Computed values

1. W at the (11-23)[1-100] symmetric tilt grain boundary of hcp Ru, substitutional at a Ru site 1.7 Å from the GB plane, one solute per 0.83 nm²: r²SCAN (remark: this method missed its lab check) segregation energy from substitutional solution in bulk ruthenium (negative when the solute is bound) -0.20 eV